Calculated properties

a-In–Ga–Zn–O with cation ratio In:Ga:Zn = 1:1:2, Zn atom (bonded to 4 O at 1.94 to 2.14 Å) (the lower in coupling of 2 such), no defects, quench #7 by r2SCAN with semicore states (remark: such values missed their lab check; a learned potential made the glass) -> ⁶⁷Zn NMR quadrupolar coupling parameter C_Q -23.2 MHz
SrF2(111), reaction Sr* + 2 F* + 2 CF3COOH(g) → Sr vacancy + Sr(CF3COO)2(g) + 2 HF(g) at a top Sr atom (originally bonded to 7 F), 1.29 nm² cell by ωB97M-V//r2SCAN+rVV10 (remark: r2SCAN+rVV10 missed its lab check on which materials etch) -> overall energy of reaction per atom etched 5.70 eV
Ru (P6_3/mmc, hexagonal), interstitial-interstitial C–N complex, supercell with 96 lattice sites by DFT-r2SCAN -> d(C–N) in the lowest-energy structure found 4.29 Å
MoSi2 (P6_222, hexagonal), C40 structure, uniaxial tension along [2-1-10], all other stress components relaxed by DFT-PBEsol (remark: treated as a metal, though r2SCAN gives it a small gap) -> true stress at 15% elongation 30.8 GPa, true stress at 17.5% elongation 31.3 GPa, true stress at 20% elongation 31.0 GPa, true stress at 22.5% elongation 29.9 GPa
diffusion of the interstitial O along the (131) twin boundary in C54 TiSi2, with a the shortest axis and c the longest by DFT-PBEsol (remark: not checked against measurements) -> migration activation energy E_a,m parallel to [10-1] 1.39 eV, in-plane migration barrier perpendicular to [10-1] 1.57 eV, lowest-direction migration energy relative to bulk 1.04 eV, migration barrier in the easiest direction minus the bulk's, plus the segregation energy -0.14 eV
attack of H3PO4(aq) that breaks the Si–N bond of Si(NH2)3-NH2 (a cluster representing silicon nitride), 1 M etchant, 4 more waters treated explicitly, associative channel by LC-ωPBE-D3(BJ)/SMD//B3LYP-D4 (remark: this method missed its lab check) -> complexation free energy at 25 °C (reactant complex minus separated reactants) -17.8 kJ/mol, free energy of the Si–O bond-forming transition state TS1 relative to the isolated reactants at 25 °C 2.2 kJ/mol, ΔG for forming the first intermediate, an adduct, from the separate reactants at 25 °C -32.0 kJ/mol, ΔG(TS2, 3 H transfers) vs. separated reactants at 25 °C -30.4 kJ/mol, Gibbs energy ΔG of the 2nd intermediate (addition complex) relative to the infinitely separated reactants at 25 °C -88.0 kJ/mol, Gibbs free energy change for forming the third intermediate (adduct) from the isolated reactants at 25 °C -76.6 kJ/mol
reaction SiH4* → SiH3* + H* on Si-terminated MnP-type RhSi(011) (axes b < a < c) precovered with 4.4 PF3 per nm², surface cell area 1.58 nm² by RPBE//rev-vdW-DF2 (remark: not checked against measurements; an adsorbed state may be short-lived; it may split as it lands) -> reaction energy for separately adsorbed reactants and products 0.28 eV
SiH2OC(CH3)(CHC(CH3)(O)) surface species on Ir(100) by rev-vdW-DF2 -> sum of net atomic Bader charges over the adsorbate 0.04 e, adsorption-induced work function shift Δφ for a surface area of 1.19 nm² per adsorbate -0.86 eV, highest-frequency harmonic mode of the adsorbate 3067 cm⁻¹
bare CoSi2(111), ending in a Si-Co-Si trilayer, surface Co atom (bonded to 7 Si, and to Nb of the adsorbate; 0.6 Å below the adsorbate-free surface's top heavy atom; one of 3 alike) beside reacted NbCl5 (split into Cl3Nb (on Co and Si) and 2 × Cl (on Si)), coverage 0.91 per nm² by r2SCAN ΔSCF on r2SCAN+rVV10 geometries (remark: its lab check passed, but had no case like this; its calibration, in a metal, may not carry over; other products may be lower) -> Co 2p3/2 core-level binding energy relative to E_F (calibrated against one experimental peak) 778.39 eV
amorphous indium-zinc oxide (1:2 In:Zn), O atom (bonded to 1 In and 3 Zn; 2.76 Å from the defect) at interstitial H (charge -1; as H on metal; nearest metals Zn at 1.7 Å, Zn at 1.7 Å, Zn at 2.6 Å, Zn at 2.7 Å and Zn at 2.9 Å) by DFT-r2SCAN (remark: such values missed their lab check; a learned potential made the glass; usually not the lowest form at this charge; includes a lasting rearrangement of the glass) -> ¹⁷O C_Q -3.08 MHz, electric-field-gradient (EFG) asymmetry η 0.66
VOCl3 + Si2H6 → V(SiH3O)(SiH3)Cl3 (addition, gas phase) by PBE0-D3(BJ)//ωB97X-D3(BJ) (remark: not checked against measurements; a species has a lower, rearranged form) -> H(products) − H(reactants) at 298 K -22.8 kJ/mol
reaction SiHCl3* → SiHCl2* + Cl* on Si-terminated IrSi(011) (axes b < a < c) precovered with 2.5 CH2CHCH2 per nm², surface cell area 1.57 nm² by harmonic transition-state theory on RPBE//rev-vdW-DF2 (remark: the barrier may be too high, as the path starts above the reactants' lowest state; the layer rearranges into a higher form than its reference, and a lower one may exist; the saddle is mainly another motion than the bond's breaking; further bonds break past the saddle) -> log10 of the reverse rate constant in s⁻¹ at 300 °C, per site at unit coverages 1.1, log10(reaction probability per collision from the gas) at 300 °C, site blocking by the layer ignored -17.2
SnS-type monolayer SnGeSe2 with Ge and Se in the upper half and Sn and Se in the lower half, in a form with the cell's two metals shifted opposite ways, on the polar form's lattice by r2SCAN+rVV10 (remark: not checked against measurements) -> energy measured from that of the polar phase 132.28 meV per 4-atom cell
wurtzite AlN co-doped with Zn (16.7% of cation sites) and Ti (16.7% of cation sites), (0001) film biaxially strained by -1%, one Al32Zn8Ti8N48 SQS, P reversal in 48 f.u., lowest path found, path unconstrained by r2SCAN+rVV10 (remark: not checked against measurements) -> ferroelectric switching energy barrier 89.1 meV per formula unit
O vacancy near the Al2O3/In-terminated InAs(001) interface, 0.4 Å into the amorphous Al2O3 from interface 1, the upper cation-terminated (001) face of InAs against Al2O3, total charge 0, reaction: the O vacancy + H2 → 2 H on its cations by DFT-r2SCAN (remark: one path at one site in one model; the H2 is bound to the site; an end point may not be fully relaxed; may include a change elsewhere in the stack; the path dips below its start; the reactants have a lower arrangement; only H's modes are counted, with one too many at the saddle; not checked against measurements) -> zero-point energy of the transition state minus that of the reactant state, with hydrogen -0.090 eV, change in forward barrier height due to zero-point energy, deuterated -0.064 eV, ZPE correction to the reverse activation energy (H) 0.001 eV, zero-point energy correction to the reverse barrier for deuterium 0.000 eV, zero-point energy contribution to ΔE of reaction, with hydrogen -0.090 eV, difference in zero-point energy between products and reactants, with deuterium -0.064 eV
interstitial oxygen close to the interface between Al2O3 and GaN(0001), 3.8 Å into the amorphous Al2O3 from interface 1, the Ga face, (0001), of GaN against Al2O3, bonded to 2 Al + 1 Ga at charge 0, bonded to 2 Al + 1 Ga at charge -2 by TASK (remark: one site in one model; includes a wider rearrangement of the stack; the defect moves or rebonds away from this site; the same calculation in HSE06 missed its lab check) -> Fermi level position above the GaN VBM where the stable charge state changes between 0 and -2 0.25 eV
hydroxylated low-cristobalite SiO2(101) with 4.9 non-geminal silanols per nm², etch step (*O)3Si(OH) + HF(g) + HF(g) → (*O)3SiF + HF(g) + H2O(g) (HF replacing OH, with a second HF as the proton's relay), 1.63 nm² surface cell by ωB97M-V//r2SCAN+rVV10 with a CCSD(T) cluster correction (remark: r2SCAN+rVV10 missed its lab check on barriers) -> reaction barrier with respect to the adsorbed reactant 1.17 eV
aqueous cleavage of the Si-Si bond of Si(OSiH3)(SiH3)(OH)-SiH3 (a cluster model of silicon with oxygen) by F⁻, 1 M etchant, 3 more waters treated explicitly, associative channel by ωB97M-V/SMD//B3LYP-D4 (remark: this method missed its lab check; no saddle was found, so a constrained structure stands in for it; in ωB97M-V/SMD it lies below a neighboring minimum, so is no barrier from that side) -> free energy of the Si–F bond-forming transition state TS1 relative to the isolated reactants at 25 °C 19.5 kJ/mol
reactant-side complex (gas-phase ligand exchange, ScBr3 + In(CH3)3 → Sc(CH3)Br2 + In(CH3)2Br), singlet state by ωB97X-D3(BJ) -> entropy relative to the separated reactants at 298 K and 1 bar -161.7 J/(mol K), net charge of the first reactant fragment from Hirshfeld population analysis -0.32 e
hydroxylated m-HfO2(-111) with terminal and bridging OH coverages of 2.3 and 2.3 nm⁻², surface O atom (bonded to Hf, and to Sb of the adsorbate; accepting an H bond from O; level with the adsorbate-free surface's top heavy atom) beside the adsorbed product of the step O-H* + Sb(NMe2)3 → O-Sb(NMe2)2* + HNMe2, surface coverage 0.76 nm⁻² by PBEsol ΔSCF on r2SCAN+rVV10 geometries (remark: its lab check passed, but had no case like this; the product may have lower forms; less sure, as electrons probably drifted into a level that the hole pulls down) -> BE(O 1s) relative to E_vac of the surface prior to adsorption (single-line experimental calibration) 535.61 eV, ΔBE(O 1s) vs. the substrate peak 0.26 eV
(100) surface of silicon, initially bare with p(2×2) buckled dimers, after addition of 13.5 fluorine atoms per square nanometer, one impact of a neutral 50 eV Ar atom, 55° from the surface normal, b = 1.98 Å from F (1.0 Å above the top) and b = 0.81 Å from F (0.9 Å above the top), T_slab = 0 K, depth below the uppermost host atom, negative above by r2SCAN molecular dynamics (remark: one trajectory, not a mean) -> slab KE at t = 26.2 fs 0.57 eV, slab KE at t = 30.9 fs 6.94 eV, slab KE at t = 44.8 fs 18.89 eV, slab KE at t = 72.6 fs 24.73 eV, slab KE at t = 92.5 fs 19.39 eV, slab KE at t = 122.6 fs 12.27 eV
the reaction Zr(C2H5)Cp2Cl* → ZrCp2Cl* + C2H5* on Al-terminated D023-ZrAl3(110) by optB88-vdW//rev-vdW-DF2 (remark: the same calculation in rev-vdW-DF2 missed its lab check) -> energy barrier for the surface reaction from the adsorbed initial state 0.35 eV
gadolinium-doped HfO2 in the polar Pca2_1 phase, Gd on 12.5% of cation sites with compensating V_O on 3.12% of O sites, film constrained in plane to the (111) net of the polar phase, biaxially strained by -2%, own lowest-energy orientation, alloy modeled by one Hf28Gd4O62 SQS by DFT-PBEsol (remark: not checked against measurements) -> short lattice constant of the pseudocubic cell 5.051 Å, intermediate pseudo-cubic cell parameter 5.088 Å, max(a_pc, b_pc, c_pc) 5.203 Å
CHCCCH adsorbed on the Al/Ru-terminated RuAl(110) surface by detailed balance with unit sticking on r2SCAN+rVV10//rev-vdW-DF2 (remark: the same calculation in rev-vdW-DF2 missed its lab check on binding energies; the slab's lower magnetic state isn't used) -> desorption rate constant at 200 °C, log10(k/s⁻¹) -30.3, desorption rate constant at 300 °C, log10(k/s⁻¹) -21.8, desorption rate constant at 400 °C, log10(k/s⁻¹) -15.8
outdiffusion of fluorine at the ScSi(010) surface with Sc termination, c < a < b axes, F loading 1.7 atoms/nm², from the preferred subsurface site (depth 0–2.15 Å) out to the preferred surface site by RPBE on rescaled rev-vdW-DF2 geometries (remark: not checked against measurements; run without spin, though it may be magnetic; metastable, as a structure with a displaced host atom lies lower; a lower minimum on the inner side makes the barrier from there higher; the saddle leads to a state with a displaced host atom) -> overall energy barrier without zero-point correction 0.12 eV
gas-phase protonolysis Ir(acac)(CO)2 + PH3 → Ir(PH2)(CO)2 + Hacac, Hacac: acetylacetone (enol), acac: acetylacetonate by ωB97X-D3(BJ) -> Ir-P distance (new bond, first product) 2.19 Å, Ir–P Mayer bond order in the first product (new bond) 1.43, Hirshfeld stockholder charge on the first product's iridium atom -0.06 e, new H–O bond length in the second product 1.01 Å, H-O Mayer BO (bond formed, product 2) 0.86
hydroxylated rutile SnO2(110), with 4.7 terminal OH and 4.7 bridging OH per nm², S atom (in SH; bonded to H, and to Sn of the surface; accepting 2 H bonds from O, donating an H bond to O) of the adsorbed product of the step OH* + H2S → SH* + H2O, coverage 0.78 per nm² by PBEsol ΔSCF on r2SCAN+rVV10 geometries (remark: its lab check passed, but had no case like this; the product may have lower forms) -> BE(S 2p3/2) relative to E_vac of the surface prior to adsorption (single-line experimental calibration) 167.32 eV
YAl3 (P6_3/mmc, hexagonal), Al vacancy neighboring C at an interstitial site (V(Al)–C(i)) by DFT-r2SCAN (remark: probably only metastable against splitting into two defects; another form has nearly the same energy) -> relaxation volume in a 288-site supercell -5.8 Å^3, nearest defect atom–Al distance 1.99 Å, d(C–vac) 1.43 Å, Bader net charge of the carbon atom forming the defect -3.26 e
bare Cu(100), surface Cu atom (bonded to 8 Cu, and to O of the adsorbate; level with the adsorbate-free surface's top heavy atom; one of 4 alike) beside the adsorbed product of the step H2O → OH* + H* (H2O dissociates at a bond to H), coverage 0.99 per nm² by PBEsol ΔSCF on r2SCAN+rVV10 geometries (remark: the product may have lower forms) -> Cu 2p3/2 core-level binding energy relative to E_F (calibrated against one experimental peak) 932.38 eV, ΔBE(Cu 2p3/2) vs. the substrate peak -0.43 eV
a-Hf0.5Zr0.5O2/a-SiO2 stack, interstitial H (charge -1; 2.5 Å into the amorphous SiO2 from the interface; nearest its centre are H at 0.0 Å, Si at 1.4 Å and O at 2.3 Å) in a stack by PBEsol on HSE06 geometries (remark: atoms' shifts narrowly missed their lab check; one small model of the interface) -> defect-induced initial-state ΔE_B(O 1s) for one atom at a distance of 3.4 Å from the defect center -0.06 eV, initial-state O 1s core-electron binding energy shift (ΔCEBE) induced by the defect on one atom lying 3.7 Å from its centre, the lower in value of 2 classes at that radius -0.25 eV, initial-state contribution to the defect-induced O 1s binding-energy shift ΔE_B of an individual atom 3.7 Å from the defect center (algebraically higher of 2 distinct shifts at that distance) -0.03 eV
amorphous gallium-zinc oxide (2:1 Ga:Zn), O atom (bonded to 2 Ga and 1 Zn; 2.78 Å from the defect) at an O vacancy (charge 0; the missing O was bonded to 2 Ga and 1 Zn; nearest metals Ga at 1.5 Å, Ga at 1.6 Å, Zn at 3.3 Å, Ga at 3.3 Å and Ga at 3.5 Å) by LAK on r2SCAN geometries (remark: such values missed their lab check; a learned potential made the glass) -> ¹⁷O C_Q 5.10 MHz
slab model of the monoclinic ZrO2 (111) surface (P21/c, free-standing, 6 cation layers), 2 substitutional Gd (Zr site, second cation layer) and 1 V_O per 49 Å² supercell, clean slab by r2SCAN+rVV10 (remark: not checked against measurements) -> dopant-induced mean bond-vector change of cation layer 1 (layers counted from the face near the dopants) 0.44 Å, dopant-induced mean bond-vector change of cation layer 2 (layers counted from the face near the dopants) 0.38 Å, dopant-induced mean bond-vector change of cation layer 3 (layers counted from the face near the dopants) 0.18 Å, dopant-induced mean bond-vector change of cation layer 4 (layers counted from the face near the dopants) 0.09 Å, dopant-induced mean bond-vector change of cation layer 5 (layers counted from the face near the dopants) 0.05 Å, dopant-induced mean bond-vector change of cation layer 6 (layers counted from the face near the dopants) 0.02 Å